Calculated properties

## AlH2Cl(ads) → AlH2(ads) + Cl(ads) on the Ir(111) surface
optB88-vdW//rev-vdW-DF2 results
remark: the same calculation in rev-vdW-DF2 missed its lab check; the barrier may be far too high, as the path may not begin at the reactant's lowest pose
energy of the transition state relative to the gas-phase reactant: -2.68 eV

## the reaction HCN* → CH* + N* on Ru(0001) precovered with 5.9 N per nm², 1.02 nm² cell
r2SCAN+rVV10//rev-vdW-DF2 results
remark: the same calculation in rev-vdW-DF2 missed its lab check on clean surfaces' barriers; the barrier may be too high, as the path starts above the reactants' lowest state; any barrier to entering the layer is left out
energy of the transition state relative to the gas-phase reactant: -0.11 eV

## splitting of adsorbed CO into carbon and oxygen adatoms on the (110) surface of molybdenum precovered with 7.1 CO per square nanometer, A = 1.12 nm²
RPBE//rev-vdW-DF2 results
remark: the barrier may be too high, as the path starts above the reactants' lowest state; any barrier to entering the layer is left out
energy of the transition state relative to the gas-phase reactant: 0.41 eV

## elementary step Rh(CH2CHCH2)3* → Rh(CH2CHCH2)2(CH2CHCH)* + H* on H-covered Rh(111) with 12.7 preadsorbed H atoms per nm², A = 1.57 nm²
RPBE//rev-vdW-DF2 results
remark: any barrier to entering the layer is left out
energy of the transition state relative to the gas-phase reactant: 1.08 eV

## cleavage of fluorine from surface-bound SiClF3, with SiClF2 and F both staying adsorbed, on tetragonal MoSi2(112) terminated by silicon
RPBE//rev-vdW-DF2 results
remark: only an estimate, as no saddle converged
energy of the transition state relative to the gas-phase reactant: 1.14 eV

## reaction Al(CH3CH(CH2)CH3)3* → Al(CH3CH(CH2)CH3)2* + CH3CH(CH2)CH3* on Al/Ni-terminated NiAl(110) precovered with 1.8 (Cp) per nm², A = 1.64 nm²
r2SCAN+rVV10//rev-vdW-DF2 results
remark: the same calculation in rev-vdW-DF2 missed its lab check on clean surfaces' barriers; the saddle has no imaginary mode on a rigid slab; getting through the layer probably has a higher barrier
energy of the transition state relative to the gas-phase reactant: -0.60 eV

## the reaction CH4* → CH3* + H* on Al-terminated RuAl(100) precovered with 5.6 CH3 per nm², 1.07 nm² cell
RPBE//rev-vdW-DF2 results
energy of the transition state relative to the gas-phase reactant: 2.03 eV
energy of the transition state less that on the clean surface, both relative to the gas: 0.25 eV

## transfer of one I atom from adsorbed SiI3N(C(CH3)(NCH(CH3)2))(CH(CH3)2) to the Ni-terminated δ-Ni2Si(100) surface (cell axes b < a < c) to leave adsorbed SiI2N(C(CH3)(NCH(CH3)2))(CH(CH3)2)
RPBE//rev-vdW-DF2 results
remark: further bonds break past the saddle
energy of the transition state relative to the gas-phase reactant: 0.70 eV

## reaction Cu(P(CH3)3)(acac)* → Cu(acac)* + P(CH3)3* on Al-terminated θ-CuAl2(001), acac: acetylacetonate
RPBE//rev-vdW-DF2 results
remark: the barrier may be far too high, as the path may not begin at the reactant's lowest pose
energy of the transition state relative to the gas-phase reactant: -0.97 eV

## *SiF3I → *SiF2I + *F on TaSi2(10-12) (Si-terminated)
RPBE//rev-vdW-DF2 results
remark: a lower path, on which other bonds change too, may exist
energy of the transition state relative to the gas-phase reactant: 1.25 eV

## SiH3OC(CH3)(CHC(CH3)(O))* → SiH2OC(CH3)(CHC(CH3)(O))* + H* on the Si-terminated IrSi(011) surface (b < a < c)
optB88-vdW//rev-vdW-DF2 results
remark: the same calculation in rev-vdW-DF2 missed its lab check; the saddle has no imaginary mode on a rigid slab; it probably has a faster way to split; the saddle is mainly another motion than the bond's breaking
energy of the transition state relative to the gas-phase reactant: -1.76 eV

## SiBr2I2* → SiBrI2* + Br* on the Si-terminated C54-TiSi2(111) surface
RPBE//rev-vdW-DF2 results
remark: the path may rise further; only an estimate, as no saddle converged; further bonds break past the saddle
energy of the transition state relative to the gas-phase reactant: 0.88 eV

## Al(CH2CHCH2)I2(ads) → AlI2(ads) + CH2CHCH2(ads) on mixed-terminated (Al/Co) CoAl(110)
r2SCAN+rVV10//rev-vdW-DF2 results
remark: the same calculation in rev-vdW-DF2 missed its lab check; only an estimate, as no saddle converged; the slab's lower magnetic state isn't used
energy of the transition state relative to the gas-phase reactant: -3.27 eV

## reaction SiH2Cl2* → SiH2Cl* + Cl* on Si-terminated CoSi2(111) precovered with 6.3 CH2CHCH2 per nm², A = 1.12 nm²
RPBE//rev-vdW-DF2 results
remark: the layer rearranges into a higher form than its reference, and a lower one may exist; the search may have missed a lower arrangement of the layer; only an estimate, as no saddle converged
energy of the transition state relative to the gas-phase reactant: 8.76 eV